DFT results

formula  system  method  remark  height of the monolayer's topmost atom above that of the uncoated surface, excluding hydrogen atoms [angstrom]
(001) face of bare monoclinic WO3  ordered monolayer of the phosphonic acid C6H6F9O3P (R-PO(OH)2 → RPO3H* + H*, R = 1H,1H,2H,2H-perfluorohexyl, H* on a surface anion), areal density 1.84 nm⁻², 1-molecule supercell  rev-vdW-DF2  this kind of calculation missed its lab check; protons moved, so the layer isn't quite the equation's product  5.0
pristine (100) facet of Cu  ordered monolayer of the phosphonic acid C11H26NO3P (R-PO(OH)2 → RPO3H* + ½ H2, R = 11-aminoundecyl), areal density 5.26 nm⁻², 2-molecule supercell  rev-vdW-DF2  this kind of calculation missed its lab check; a proton has passed between the heads, so the equation gives their average form  17.0
bare RuAl(110)  ordered monolayer of the thiol C18H38S (R-SH → RS* + ½ H2, R = octadecyl), 3.19 molecules per nm², 2 per cell  rev-vdW-DF2  this kind of calculation missed its lab check; r2SCAN+rVV10's magnetism here may be an artefact  15.2
pristine (110) facet of Ta  ordered monolayer of the alkyne C10H18 (R-C≡CH → RCC* + ½ H2, R = octyl), areal density 3.72 nm⁻², 2-molecule supercell  rev-vdW-DF2  this kind of calculation missed its lab check  8.7
uncoated GaN(10-10) substrate  ordered monolayer of the carboxylic acid C9H18O2 (R-COOH → RCOO* + H*, R = octyl, H* on a surface anion), areal density 3.04 nm⁻², 1-molecule supercell  rev-vdW-DF2  this kind of calculation missed its lab check  8.1
pristine (110) facet of W  ordered monolayer of the carboxylic acid C11H5F17O2 (R-COOH → RCOO* + ½ H2, R = 1H,1H,2H,2H-perfluorodecyl), areal density 2.36 nm⁻², 1-molecule supercell  rev-vdW-DF2  this kind of calculation missed its lab check; a carboxylate has bent over, and binds through its carbon too  10.4
bare NiAl(110)  ordered monolayer of the sulfonic acid C8H18O3S (R-SO3H → RSO3* + ½ H2, R = octyl), 3.46 molecules per nm², 2 per cell  rev-vdW-DF2  this kind of calculation missed its lab check  9.8
pristine (111) facet of Ag  ordered monolayer of the alkyne C10H18 (R-C≡CH → RCC* + ½ H2, R = octyl), areal density 4.63 nm⁻², 1-molecule supercell  rev-vdW-DF2  this kind of calculation missed its lab check  10.4